DFT results

BiTeSe (space group C2/m)
functional: MS-B86bl
volume: 32 Å³/atom

Cu2ZnSnS2Te2 (space group Fmm2), at 4 GPa
functional: AM05
volume: 22 Å³/atom

Au4Ti (space group I4/m), uniaxial [100] strain of +0.75%
functional: DFT (PBEsol)
volume: 17 Å³/atom

Al2NiMo (space group Fm-3m), biaxially strained by +1% in the (001) plane
functional: HSE03
volume: 14 Å³/atom

NbK3SeTe3 (space group R3m)
functional: DFT (PBEsol)
volume: 36 Å³/atom

Al2TeSe4 (space group I4/m), under 1.5 GPa
functional: DFT (PBEsol)
volume: 24 Å³/atom

Al2GaScN4 (space group P-42m), biaxially strained by +1.5% in the (001) plane
functional: PET-MAD-S 1.6+D3(BJ) (machine-learned potential)
volume: 12 Å³/atom

ZrSnCl6 (space group R-3)
functional: r2SCAN meta-GGA
volume: 28 Å³/atom

GaB2N2P (space group I-4m2), under 6 GPa
functional: PET-OMat-S (machine-learned potential)
volume: 9 Å³/atom

Zn2NaCsP2 (space group P4mm)
functional: DFT-LDA
volume: 23 Å³/atom

AlPdTi (space group P63/mmc)
functional: LAK
volume: 16 Å³/atom

Rb2SF4Br2 (space group I4/mmm)
functional: DFT (PBEsol)
volume: 24 Å³/atom

PbSnCd2Ge2P2As2 (space group P1), biaxially strained by -1.6% in the (100) plane
functional: MACE-MPA-0 (machine-learned potential)
volume: 25 Å³/atom

CdTi2C (space group Cm)
functional: GAM
volume: 15 Å³/atom

InBi3S6 (space group R3m), biaxially strained by +1.5% in the (0001) plane
functional: rVV10
volume: 26 Å³/atom

K2RbFrOCl2 (space group I4mm)
functional: r2SCAN meta-GGA
volume: 33 Å³/atom